Simulation summary

gaseous MoCl5(OSiMe3), name: pentachloro(trimethylsiloxo)molybdenum / ωB97M-V//ωB97X-D3(BJ) / Mo 4d character of the excess-electron orbital in the relaxed anion: 60 % / Cl 3p character of the excess-electron orbital in the relaxed anion: 37 % / RMS radius of the excess-electron orbital in the relaxed anion: 1.8 Å